Calculated properties

Formula  Case  Functional  Remark  IR intensity per cell with the field normal to the surface [km/mol]
H-terminated Si(110) (apart from the reaction site)  band of the scissor of NH2 bonded to Si (one mode per cell) at the reacting site after the step NH3(g) → NH2* + H* (at two bonded surface atoms (bare Si and bare Si)), simulation cell of 1.3 nm²  rev-vdW-DF2  not checked against measurements; the product may have lower forms  5.3
amorphous SiO2 with 4.1 OH per nm²  band of the wag of CH2 bonded to two C (one mode per cell) at the reacting site after the step O-H* + Si(nPr)(OMe)3 → O-Si(nPr)(OMe)2* + MeOH, 1.5 nm² cell  rev-vdW-DF2  not checked against measurements; one small patch, and a learned potential made the glass; the product may have lower forms  3.0
amorphous Si₃N₄ slab bearing 4.3 NH₂ and 4.3 NH per square nanometer of surface  band of the wag of NH2 bonded to Si (one mode per cell), simulation cell of 1.2 nm²  r2SCAN+rVV10  not checked against measurements; one small patch, and a learned potential made the glass; less sure, as it couples to atoms that were held  17